Simulation summary

* Ca3Pd4Ge4 (Immm, #71): r2SCAN meta-GGA states at the Fermi level per eV per atom of its element (Ca 3d) 0.29, states at the Fermi level per eV per atom of its element (Pd 4d) 0.26, states at the Fermi level per eV per atom of its element (Ge 4s) 0.028, states at the Fermi level per eV per atom of its element (Ge 4p) 0.52
* alluaudite-type NaCdIn2(PO4)3: r2SCAN meta-GGA electron mass (at 5° from c) 0.42 m_e, electron mass (along b) 0.44 m_e, electron mass (at 5° from the normal to the bc plane) 0.51 m_e
* Sr5Cu3 (I4/mcm): r2SCAN meta-GGA absorption of a small sphere in water (400 to 700 nm) 44 μm²/μm³, absorption of a small sphere in water (700 to 1350 nm) 6.0 μm²/μm³
* Sr6SbS4 (Cmcm, #63): r²SCAN+rVV10 volume 30.4 Å³/atom